compound  space group  case  functional  remark  result
2H-tungsten(IV) selenide  #194  Cl at an interstitial site, dopant-favourable growth limit, μ_Cl − μ_Cl(elemental) = -1.2 eV  r²SCAN+rVV10 with HSE06 band edges  a lower state may be missing; not converged with the cell's size; not checked against measurements  formation energy in the +1 charge state with the Fermi level at the valence band maximum 3.47 eV; formation energy in the -1 charge state with the Fermi level at the valence band maximum 3.94 eV; midgap formation energy 3.19 eV
ferroelectric orthorhombic hafnium(IV) oxide  -  substitutional Cr impurity at the Hf site, under the most favourable growth conditions for the dopant, Δμ_Cr = -4.49 eV and Δμ_Hf = -9.15 eV relative to the elemental phases  r²SCAN with HSE06 band edges  not checked against measurements  formation energy in the +2 charge state with the Fermi level at the valence band maximum -0.72 eV; formation energy in the +1 charge state with the Fermi level at the valence band maximum 0.12 eV; formation energy in the 0 charge state with the Fermi level at the valence band maximum 1.48 eV; formation energy in the -1 charge state with the Fermi level at the valence band maximum 3.45 eV; formation energy in the -2 charge state with the Fermi level at the valence band maximum 7.92 eV; formation energy in the -3 charge state with the Fermi level at the valence band maximum 13.79 eV
cubic diamond (carbon)  -  Li on a lattice site, under the most favourable growth conditions for the dopant, Δμ_Li = -0.26 eV and Δμ_C = 0.12 eV relative to the elemental phases  r²SCAN with HSE06 band edges  an unsure finite-size correction; not checked against measurements  formation energy in the -2 charge state with the Fermi level at the valence band maximum 14.42 eV; formation energy in the -3 charge state with the Fermi level at the valence band maximum 18.88 eV
BiSbTe3  P2/m  La on Bi's site, an ordered alloy, in the growth that favours it most, with chemical potentials relative to the elements of -4.46 eV for La and -0.34 eV for Bi  r²SCAN+rVV10 with HSE06 band edges  an unsure finite-size correction; not checked against measurements  formation energy in the 0 charge state with the Fermi level at the valence band maximum 0.71 eV; midgap formation energy 0.71 eV
zircon-type hafnium(IV) silicate  -  substitutional Mo impurity at the Hf site, under the most favourable growth conditions for the dopant, Δμ_Mo = -2.09 eV and Δμ_Hf = -7.4 eV relative to the elemental phases  r²SCAN with HSE06 band edges  not checked against measurements  formation energy in the +2 charge state with the Fermi level at the valence band maximum -3.33 eV; formation energy in the +1 charge state with the Fermi level at the valence band maximum -1.39 eV; formation energy in the 0 charge state with the Fermi level at the valence band maximum 1.73 eV; formation energy in the -1 charge state with the Fermi level at the valence band maximum 6.12 eV; formation energy in the -2 charge state with the Fermi level at the valence band maximum 12.78 eV; formation energy in the -3 charge state with the Fermi level at the valence band maximum 19.48 eV
tetragonal BaTiO3  P4mm  Ge on Ba's site, in the growth that favours it most, with chemical potentials relative to the elements of 0 eV for Ge and -4.07 eV for Ba  r²SCAN with HSE06 band edges  the perfect host is probably unstable at 0 K; not checked against measurements  formation energy in the +2 charge state with the Fermi level at the valence band maximum -2.19 eV; formation energy in the +1 charge state with the Fermi level at the valence band maximum -0.66 eV; formation energy in the 0 charge state with the Fermi level at the valence band maximum 1.08 eV; midgap formation energy 0.99 eV
beta-moly disilicide  -  substitutional O impurity at the Si site, under the most favourable growth conditions for the dopant, Δμ_O = -4.29 eV and Δμ_Si = -0.49 eV relative to the elemental phases  r²SCAN with HSE06 band edges + a hydrogenic model with r²SCAN's band mass  an unsure finite-size correction; not checked against measurements  formation energy in the -1 charge state with the Fermi level at the valence band maximum 4.21 eV
wurtzite aluminium nitride  #186  Ag at an interstitial site, dopant-favourable growth limit, μ_Ag − μ_Ag(elemental) = 0 eV  r²SCAN with HSE06 band edges  a lower state may be missing; not checked against measurements  formation energy in the +1 charge state with the Fermi level at the valence band maximum 4.96 eV; formation energy in the -1 charge state with the Fermi level at the valence band maximum 14.89 eV; formation energy in the -2 charge state with the Fermi level at the valence band maximum 20.93 eV; formation energy in the -3 charge state with the Fermi level at the valence band maximum 27.09 eV; midgap formation energy 7.76 eV
HfZrO4 (hafnium zirconate)  #65  substitutional Gd impurity at the Zr site, under the most favourable growth conditions for the dopant, Δμ_Gd = -7.92 eV and Δμ_Zr = -9.04 eV relative to the elemental phases  r²SCAN with HSE06 band edges + a polaron self-interaction correction  the host itself is unstable; the chemical potentials are unsure; the guest's 4f shell is frozen; not checked against measurements  formation energy in the 0 charge state with the Fermi level at the valence band maximum 2.21 eV
cubic scandium sesquioxide  -  substitutional P impurity at the Sc site, at the 8a Wyckoff position, CN = 6 (O), d_avg = 2.12 Å, growth conditions most favourable for incorporation, Δμ(P) = 0 eV, Δμ(Sc) = -4.07 eV, zero = pure element  r²SCAN with HSE06 band edges  not checked against measurements  formation energy in the +2 charge state with the Fermi level at the valence band maximum -3.69 eV; formation energy in the +1 charge state with the Fermi level at the valence band maximum 0.53 eV; formation energy in the 0 charge state with the Fermi level at the valence band maximum 3.36 eV; midgap formation energy 2.00 eV
3C-carborundum  #216  substitutional B impurity at the C site, under the most favourable growth conditions for the dopant, Δμ_B = -0.06 eV and Δμ_C = -0.59 eV relative to the elemental phases  r²SCAN with HSE06 band edges  not checked against measurements  formation energy in the 0 charge state with the Fermi level at the valence band maximum 2.19 eV; formation energy in the -1 charge state with the Fermi level at the valence band maximum 2.98 eV; midgap formation energy 1.87 eV
cubic boron monoarsenide  -  Zn at an interstitial site, dopant-favourable growth limit, μ_Zn − μ_Zn(elemental) = -0.67 eV  r²SCAN with HSE06 band edges  a lower state may be missing; not checked against measurements  formation energy in the +2 charge state with the Fermi level at the valence band maximum 4.48 eV; formation energy in the +1 charge state with the Fermi level at the valence band maximum 5.69 eV; formation energy in the 0 charge state with the Fermi level at the valence band maximum 7.34 eV; midgap formation energy 6.31 eV
rhombohedral yttrium oxide fluoride  #166  substitutional W impurity at the Y site, each chemical potential set to the energy per atom of the pure element  HSE06  a hybrid suits this metal reservoir poorly; not checked against measurements  formation energy in the -2 charge state with the Fermi level at the valence band maximum 19.28 eV
cristobalite-like GeSe2  I-42d  W on Ge's site, in the growth that favours it most, with chemical potentials relative to the elements of -1.83 eV for W and -0.9 eV for Ge  r²SCAN+rVV10 with HSE06 band edges  an unsure finite-size correction; not checked against measurements  formation energy in the -4 charge state with the Fermi level at the valence band maximum 10.70 eV
anosovite-type tritantalum pentanitride  -  substitutional P impurity at the N site, site 8f (4 Ta, ⟨d⟩ = 2.12 Å), Δμ(P) = -0.37 eV, Δμ(N) = -1.02 eV  r²SCAN with HSE06 band edges  not checked against measurements  formation energy in the +5 charge state with the Fermi level at the valence band maximum -4.66 eV; formation energy in the +4 charge state with the Fermi level at the valence band maximum -3.62 eV; formation energy in the +3 charge state with the Fermi level at the valence band maximum -1.78 eV; formation energy in the +2 charge state with the Fermi level at the valence band maximum 0.43 eV; formation energy in the 0 charge state with the Fermi level at the valence band maximum 3.44 eV
YAG (Y3Al5O12)  Ia-3d  interstitial Mg, in the growth that favours it most, with chemical potentials relative to the elements of -0.41 eV for Mg  r²SCAN with HSE06 band edges  a lower state may be missing; not checked against measurements  formation energy in the +2 charge state with the Fermi level at the valence band maximum -5.13 eV; midgap formation energy 1.13 eV